DFT results

## Ti₄Mn₂Rh₄Au₂AlGa₃ (Fmm2)
DFT-HSE06 results
heat of formation: -0.58 eV atom⁻¹

## Ti₂Mn₃Te₄ (Cm)
DFT-r2SCAN results
remark: doubtful: it includes the strain energy of another functional's geometry
heat of formation: -0.47 eV atom⁻¹